| formula | symmetry | case | functional | remark | formation energy [eV] |
|---|---|---|---|---|---|
| AuNiNb₆ | Pm-3 | neutral gold vacancy, 32-atom supercell, elemental reference states | vdW-DF-cx | doubtful: it includes the strain energy of another functional's geometry | 3.64 |